Calculated properties

r²SCAN+rVV10 predicts that Ti3Ru3AsP2 (P3) has a formation energy of -1.0 eV atom⁻¹.